First-principles data

crystal & symmetry & system & lab value & theory & remark & result \\
\hline
beta-NiC$_{2}$O$_{4}$(012) & - & - & - & r2SCAN+U & - & surface energy 0.4 J/m² \\
orthorhombic K$_{2}$ZrO$_{3}$ & Pnma & - & density 3.3 g/cm³ (single crystal, X-ray density, X-ray diffraction) & r2SCAN & - & density 3.38 g/cm³; energy above competing phases 6 meV/atom; cohesive energy 5.33 eV/atom \\
orthorhombic Sr$_{3}$SiS$_{4}$ & Pmmm & - & - & r2SCAN & - & formation energy -1.7 eV per atom \\
SrPd3P2 & C2/m & - & - & r2SCAN & - & net magnetic moment 0.0 μB per atom \\
cubic BN & F$\bar{4}$3m & - & - & derived from diffusion Monte Carlo on cohesion (with LDA's fixed nodes) and from the RPA on formation and cohesion (on r2SCAN's orbitals) & - & shortfall of the RPA's cohesive energy 0.33 eV per atom \\
cubic Y$_{12}$Ni$_{6}$Pb & Im$\bar{3}$ & bands: pbesol & - & PBEsol+Gutzwiller & - & mass enhancement by the Gutzwiller approximation 1.00; electronic heat capacity coefficient γ by the Gutzwiller approximation, per formula unit 57.9 mJ/(mol K²); root-mean-square local moment along one axis by the Gutzwiller approximation, on the most magnetic site 0.70 μB \\
cubic Fe$_{6}$Al$_{2}$B(211) & Fm$\bar{3}$m & - & - & r2SCAN & - & surface energy 2.1 J/m² \\
monoclinic CaBi$_{2}$O$_{4}$ & C2/m & - & - & r2SCAN+rVV10 & - & density 7.33 g/cm³; energy above competing phases 24 meV/atom; cohesive energy 4.57 eV/atom \\
hexagonal Ag$_{3}$BiO$_{4}$ & P6$_{3}$/mmc & - & - & r2SCAN & - & formation energy -0.4 eV per atom \\
cubic ScCo$_{2}$Al & Fm$\bar{3}$m & - & - & r2SCAN & - & density 5.99 g/cm³; energy above competing phases 4 meV/atom; cohesive energy 4.69 eV/atom; states at Fermi level 0.30 per eV per atom \\
hexagonal Sc$_{4}$SiN$_{3}$(20$\bar{2}$1) & P6$_{3}$/mmc & - & - & r2SCAN & - & surface energy 1.9 J/m² \\
tetragonal Hf$_{2}$MnSi$_{2}$ & P4/mbm & - & - & r2SCAN & - & formation energy -0.7 eV per atom \\
MgAgAs-type TiPtGe & - & temperature: 300, doping: 20 & - & r2SCAN & - & complexity factor with 10²⁰ electrons per cm³ at 300 K 3.1; ratio of the best axis's peak power factor with electrons at 300 K to the worst axis's at that doping 1.0; complexity factor with 10²⁰ holes per cm³ at 300 K 2.1; ratio of the best axis's peak power factor with holes at 300 K to the worst axis's at that doping 1.0 \\
orthorhombic SrReO$_{4}$(111) & Pbcn & - & - & r2SCAN & - & surface energy 0.5 J/m² \\
CaBe2P2 & P-3m1 & - & - & LAK & - & net magnetic moment 0.0 μB per atom \\
trigonal ZrCu$_{2}$P$_{2}$ & P$\bar{3}$m1 & - & - & r2SCAN & - & bulk modulus 138 GPa \\
orthorhombic GaAl$_{2}$N$_{3}$ & Cmc2$_{1}$ & - & - & r2SCAN & - & formation energy -1.3 eV per atom \\
Rb3AsS3 & P213 & (100) surface & - & r2SCAN & - & surface energy 0.2 J/m² \\
rhombohedral TlGe$_{3}$SbTe$_{5}$ & R3m & - & - & r2SCAN+rVV10 & - & density 6.69 g/cm³; energy above competing phases 26 meV/atom; cohesive energy 3.10 eV/atom \\
MnCo5 & P-62m & - & - & r2SCAN & - & volume 11 Å³ per atom \\
Ti2InC & P63/mmc & (10-11) surface & - & r2SCAN & - & surface energy 2.0 J/m² \\
Ba2MnO4 & I4/mmm & - & - & r2SCAN & - & volume 15 Å³ per atom \\
tetragonal Th$_{3}$OsC$_{3}$ & P4/mmm & - & - & r2SCAN & - & shear modulus 63 GPa; Young's modulus 166 GPa \\
rhombohedral TbThC & R3m & - & - & optB86b-vdW & 4f moments left out; the magnetic order is undecided & largest atomic moment 0.05 μB; magnetisation 0.07 T; size of the spin polarisation at Fermi level 17 % \\
rhombohedral K$_{3}$Ag$_{3}$Sb$_{2}$ & R$\bar{3}$m & - & - & HSE06 & - & calculated band gap 1.7 eV \\
tetragonal Pt$_{5}$Cu$_{4}$ & I4/mmm & - & - & r2SCAN & - & bulk modulus 219 GPa \\
wurtzite-derived Zn$_{2}$PN$_{3}$ & - & - & - & derived from DFT (r2SCAN) & - & band gap of the r2SCAN run from which G0W0 starts 3.17 eV \\
trigonal ThMg$_{2}$Si$_{2}$ & P$\bar{3}$m1 & - & - & r2SCAN & - & net magnetic moment 0.0 μB per atom \\
orthorhombic LaAu & Pnma & - & - & the RPA on the bulk modulus (on r2SCAN's orbitals) & - & bulk modulus by the RPA 79.1 GPa \\
rhombohedral BaZn(CO$_{3}$)$_{2}$(01$\bar{1}$2) & R$\bar{3}$ & - & - & r2SCAN+rVV10 & - & surface energy 0.7 J/m² \\
tetragonal Fe$_{2}$Pt & I4$_{1}$/amd & - & - & r2SCAN & - & density 12.69 g/cm³; energy above competing phases 34 meV/atom; cohesive energy 5.22 eV/atom; states at Fermi level 0.64 per eV per atom \\
orthorhombic Cr$_{3}$Ir$_{7}$ & Amm2 & - & - & r2SCAN & - & density 18.18 g/cm³; energy above competing phases 61 meV/atom; cohesive energy 6.22 eV/atom; states at Fermi level 0.60 per eV per atom \\